DFT results

crystal	system	method	remark	initial-state O 1s binding-energy shift from the perfect crystal (one atom 3.2 Å from the defect's centre, the lower in value of 2 sorts there) [eV]	initial-state O 1s binding-energy shift from the perfect crystal (one atom 3.2 Å from the defect's centre, the higher in value of 2 sorts there) [eV]	initial-state O 1s binding-energy shift from the perfect crystal (one atom 3.4 Å from the defect's centre) [eV]	initial-state O 1s binding-energy shift from the perfect crystal (one atom 3.6 Å from the defect's centre) [eV]	initial-state O 1s binding-energy shift from the perfect crystal (one atom 3.8 Å from the defect's centre) [eV]	initial-state O 1s binding-energy shift from the perfect crystal (one atom 4.0 Å from the defect's centre) [eV]
baddeleyite-type hafnium dioxide	pair made of a substitutional Sr impurity at the Hf site and a substitutional Nb impurity at the Hf site, q = -1	r2SCAN	such values missed their lab check	-0.58	-0.40	0.01	-0.64	0.13	-0.66